Computed values

NaLiHfMoO6 (R3); DFT (PBE); computed band-gap energy 2.3 eV
barium metasilicate (Amm2), -2% (001) biaxial strain; PBE0@PBE; computed band-gap energy 6.1 eV